First-principles data

Experimentally, TeO2 (α, P41212) has an optical gap of 3.75 eV.
Q: What does HSE06 hybrid DFT give for gamma-tellurium(IV) oxide?
A: The computed band gap is 4.2 eV.

Task: estimate the r2SCAN meta-GGA result for MgCdSe2 in P4/mmm.
Answer: wavenumber of the lowest-lying optical phonon at the Brillouin zone centre (negative if imaginary) 57.92 1/cm